Calculated properties

Compound, Symmetry, System, Method, Electron affinity [eV]
Mo5Se8Te2, #8, "atomically thin sheet, 2 layers", DFT (r2SCAN), 3.92
(100)-oriented Li2O surface, #136, 10.7 Å film, DFT-PBEsol, 1.06
LiCaAs, -, "(001) surface slab, about 8 Å thick", SOGGA, 1.89
(001)-oriented Rb4KF5 surface, #87, 11.1 Å film, rev-vdW-DF2, 1.13